C$_{10}$H$_{18}$N$_{2}$O$_{6}$Zn$_{2}$ (P2$_{1}$/c); r2SCAN+rVV10 (remark: without LO-TO splitting); highest phonon wavenumber at q = 0 (without LO–TO splitting): 3282 1/cm
Mg$_{3}$SeS$_{2}$ (Cc), at 600 K; r²SCAN; κ$_{L}$ along a: 6.5 W/mK; b-direction phonon thermal conductivity k$_{ph}$: 5.6 W/mK; lattice thermal conductivity κ$_{l}$ in the c direction: 6.6 W/mK